Simulation summary

H$_5$AsP$_2$O$_{10}$ (P$\bar{1}$) by LDA => E$_{mix}$ (ref. H$_5$As$_3$O$_{10}$ and H$_5$P$_3$O$_{10}$, both P$\bar{1}$) -42.31 meV/atom